DFT results

Crystal & System & Theory & Remark & log10 of the ratio of the uptake rate on Cl-terminated Si to that on SiO$_{2}$ at 150 °C & log10 of the ratio of the uptake rate on Cl-terminated Si to that on SiO$_{2}$ at 250 °C & log10 of the ratio of the uptake rate on Cl-terminated Si to that on SiO$_{2}$ at 350 °C \\
\hline
Cl-Si(100) (2×1, singly terminated dimer atoms) relative to a-SiO$_{2}$ at a surface OH coverage of 4.1 nm⁻² & initial uptake of Mo(CO)6 with no inhibitor, under 10 Pa of precursor & transition-state theory on r2SCAN+rVV10 (no better than guessing on published processes) & this method missed its lab check on sticking probabilities; first steps on ideal surfaces, not a film's selectivity; one patch of a glass that a learned potential made; the slab has a lower form; this approach missed its lab check on selectivity & -8.6 & -6.6 & -5.3 \\